According to r2SCAN-D4//ωB97X-D3(BJ), the gas-phase dissociative ionization e⁻ + Ti(iPr)(OMe)3 → Ti(OMe)3 + iPr⁺ + 2 e⁻ (remark: not checked against measurements) has a thermochemical threshold at 0 K of 9.52 eV.

At the PBE0-D3(BJ)//ωB97X-D3(BJ) level, O⁻ production by DEA to gas-phase CoOF with CoF as the neutral fragment (remark: not checked against measurements; a ground state's spin is unsure) shows a thermochemical threshold at 0 K of 3.02 eV.

According to ωB97M-V//ωB97X-D3(BJ), F atom elimination from TiHF3 upon gas-phase electron capture to leave the TiHF2⁻ anion (remark: not checked against measurements) has a thermochemical threshold at 0 K of 4.68 eV.

According to ωB97M-V//ωB97X-D3(BJ), electron-impact ion-pair formation of Si⁺ and F⁻ from gas-phase SiF (remark: not checked against measurements) has a thermochemical threshold at 0 K of 10.69 eV.

At the B2GP-PLYP-D3(BJ)//ωB97X-D3(BJ) level, the gas-phase ion-pair formation e⁻ + BCl3(thf) → BCl3⁻ + THF⁺ + e⁻ (thf: tetrahydrofuran) (remark: not checked against measurements) shows a thermochemical threshold at 0 K of 9.62 eV.

At the PBE0-D3(BJ)//ωB97X-D3(BJ) level, the gas-phase dissociative electron attachment e⁻ + AlH2(OMe) → AlH(OMe)⁻ + H (remark: not checked against measurements) shows a thermochemical threshold at 0 K of 2.30 eV.

According to PBE0-D3(BJ)//ωB97X-D3(BJ), the ionizing electron–BCl3(AsH3) collision producing BCl3 + AsH3⁺ + 2e in the gas phase (remark: not checked against measurements) has a thermochemical threshold at 0 K of 9.75 eV.

According to PBE0-D3(BJ)//ωB97X-D3(BJ), F atom elimination from SF6 upon gas-phase electron capture to leave the SF5⁻ anion (remark: not checked against measurements) has a thermochemical threshold at 0 K of 0.29 eV.